{"formula": "PdAuSn", "sg": "#107", "case": "cadmium atom occupying a gold lattice site, 1 in 9", "xc": "HSE06", "energy of substitution [eV]": -0.02}
{"formula": "In₂GaP₃", "sg": "#31", "case": "germanium atom occupying a gallium lattice site, 1 in 4", "xc": "r2SCAN+D3(BJ)-ATM", "remark": "doubtful", "energy of substitution [eV]": 1.62}
{"formula": "BaIn₂S₂Se₂", "sg": "#66", "case": "phosphorus atom occupying a sulfur lattice site, 1 in 8", "xc": "r2SCAN", "energy of substitution [eV]": 2.53}
{"formula": "SnGe₄Si", "sg": "#1", "case": "indium atom occupying a tin lattice site (next to 2 Ge and 2 Si), 1 in 4", "xc": "HSE06", "energy of substitution [eV]": 0.63}
{"formula": "BaPbHf₂O₆", "sg": "#38", "case": "indium atom occupying a hafnium lattice site, 1 in 6", "xc": "BLYP", "remark": "doubtful: it includes the strain energy of another functional's geometry", "energy of substitution [eV]": 8.62}
{"formula": "fergusonite YNbO4", "sg": "C2/c", "case": "Hf substituting for Y, 1 in 8", "xc": "r2SCAN+D3(BJ)", "remark": "doubtful: it includes the strain energy of another functional's geometry", "energy of substitution [eV]": 2.13}
{"formula": "Cu₂Al₃", "sg": "#164", "case": "zirconium atom occupying a copper lattice site, 1 in 18", "xc": "PBEsol", "energy of substitution [eV]": 1.60}
{"formula": "MoNi₂Si₂", "sg": "#127", "case": "zinc atom occupying a silicon lattice site, 1 in 12", "xc": "LDA", "remark": "doubtful: it includes the strain energy of another functional's geometry", "energy of substitution [eV]": 0.89}
{"formula": "M-type LuTaO₄", "case": "gold atom occupying a tantalum lattice site, 1 in 4", "xc": "optB88-vdW", "remark": "doubtful: it includes the strain energy of another functional's geometry", "energy of substitution [eV]": 12.94}
{"formula": "In₃Al₄As₄Sb₃", "sg": "#8", "case": "magnesium atom occupying an aluminum lattice site (site 4 of 4), 1 in 12", "xc": "PET-OMat-S+D3(BJ) (machine-learned potential)", "energy of substitution [eV]": 0.20}
{"formula": "chalcopyrite CuAlS₂", "sg": "#122", "case": "lead atom occupying an aluminum lattice site, 1 in 8", "xc": "r2SCAN", "energy of substitution [eV]": 3.26}
{"formula": "Cr2TiW2N5", "sg": "P3m1", "case": "C substituting for N (site 1 of 5), 1 in 20", "xc": "PBEsol", "energy of substitution [eV]": 0.36}
{"formula": "In₄NPAs₂", "sg": "#6", "case": "antimony atom occupying a phosphorus lattice site, 1 in 4", "xc": "MACE-MPA-0 (machine-learned potential)", "energy of substitution [eV]": 0.74}
{"formula": "Mg₂SiO₄", "sg": "#36", "case": "titanium atom occupying a silicon lattice site, 1 in 10", "xc": "PBEsol", "energy of substitution [eV]": -0.88}
{"formula": "TiGeSe6", "sg": "P-1", "case": "V substituting for Ti, 1 in 4", "xc": "MACE-MPA-0+D3(BJ) (machine-learned potential)", "energy of substitution [eV]": 1.42}
{"formula": "Ag2HPO4", "sg": "P3112", "case": "Pt substituting for Ag (5-fold site), 1 in 6", "xc": "r2SCAN", "energy of substitution [eV]": 1.71}
{"formula": "Pd6ZnBi", "sg": "P4/mmm", "case": "Sb substituting for Bi, 1 in 4", "xc": "r2SCAN", "energy of substitution [eV]": -0.56}
{"formula": "Pt₂PdGe", "sg": "#69", "case": "copper atom occupying a platinum lattice site (13-fold site), 1 in 16", "xc": "r2SCAN+rVV10", "remark": "doubtful: it includes the strain energy of another functional's geometry", "energy of substitution [eV]": 0.25}
{"formula": "TiTaCN", "sg": "#160", "case": "boron atom occupying a carbon lattice site, 1 in 7", "xc": "r2SCAN-L", "remark": "doubtful: it includes the strain energy of another functional's geometry", "energy of substitution [eV]": 0.57}
{"formula": "Ra₂ScSbO₆", "sg": "#225", "case": "magnesium atom occupying a scandium lattice site, 1 in 4", "xc": "PBEsol", "energy of substitution [eV]": 4.43}
{"formula": "ordered Mg₀.₂₅Cd₀.₂₅Zn₀.₅S", "sg": "#156", "case": "aluminum atom occupying a cadmium lattice site, 1 in 4", "xc": "PBEsol", "energy of substitution [eV]": 0.17}
{"formula": "ordered Ba₀.₅Ca₀.₅O", "sg": "#62", "case": "scandium atom occupying a barium lattice site, 1 in 8", "xc": "r2SCAN+D3(BJ)", "remark": "doubtful: it includes the strain energy of another functional's geometry", "energy of substitution [eV]": 1.16}
{"formula": "PdSn4", "sg": "C2/m", "case": "Pt substituting for Pd, 1 in 6", "xc": "rev-vdW-DF2", "remark": "doubtful: it includes the strain energy of another functional's geometry", "energy of substitution [eV]": -0.23}
{"formula": "ZnC", "sg": "#164", "case": "silicon atom occupying a carbon lattice site, 1 in 18", "xc": "PET-OMat-S (machine-learned potential)", "remark": "doubtful: it includes the strain energy of another functional's geometry", "energy of substitution [eV]": 3.14}
{"formula": "Zr2NiCu3Si4", "sg": "P-4m2", "case": "Pd substituting for Cu (site 1 of 3), 1 in 12", "xc": "r2SCAN+SOC", "remark": "doubtful: it includes the strain energy of another functional's geometry", "energy of substitution [eV]": -0.48}
{"formula": "VAu₃", "sg": "#139", "case": "silver atom occupying a gold lattice site (site 1 of 2), 1 in 24", "xc": "BEEF-vdW", "remark": "doubtful: it includes the strain energy of another functional's geometry", "energy of substitution [eV]": 0.19}
{"formula": "Ti₄NiCu", "sg": "#123", "case": "zinc atom occupying a nickel lattice site, 1 in 4", "xc": "r2SCAN+rVV10", "energy of substitution [eV]": 0.50}
{"formula": "Ag₂CdSiSe₃Te", "sg": "#8", "case": "gallium atom occupying a cadmium lattice site, 1 in 4", "xc": "LDA", "remark": "doubtful: it includes the strain energy of another functional's geometry", "energy of substitution [eV]": 0.54}
{"formula": "Ir₅Ge₇", "sg": "#107", "case": "ruthenium atom occupying an iridium lattice site (5-fold site), 1 in 15", "xc": "PBEsol", "energy of substitution [eV]": 0.29}
{"formula": "Ni₆SnSe₂", "sg": "#8", "case": "bismuth atom occupying a tin lattice site, 1 in 4", "xc": "PET-OMat-S (machine-learned potential)", "energy of substitution [eV]": 1.48}
{"formula": "Ta₂WSnS₈", "sg": "#1", "case": "phosphorus atom occupying a sulfur lattice site (site 4 of 8), 1 in 16", "xc": "rVV10", "energy of substitution [eV]": 1.21}
{"formula": "TiMo₃Se₆Te₂", "sg": "#44", "case": "bromine atom occupying a selenium lattice site (next to 3 Mo), 1 in 12", "xc": "LDA", "remark": "doubtful: it includes the strain energy of another functional's geometry", "energy of substitution [eV]": 0.06}